Simulation summary

| compound | case | method | remark | Cu 2p3/2 core-level shift with respect to the substrate line [eV] |
|---|---|---|---|---|
| clean Cu2O(111) surface | surface Cu atom (bonded to H and O, and to Si of the adsorbate; 0.6 Å below the adsorbate-free surface's top heavy atom; one of 2 alike) beside reacted Si2H6 (split into SiH3 (on Cu and O) and SiH3 (on Cu)), coverage 0.81 per nm² | HSE06 ΔSCF on r²SCAN+rVV10 geometries | its lab check passed, but had no case like this; another termination may be more stable; the surface is metastable, as it has a lower form; includes a rearrangement of the slab; other products may be lower; less sure for a transition metal in a compound | 0.90 |